crystal	space group	theory	calculated band gap [eV]
LiSr2AgO4	P4/mmm	HSE06	2.26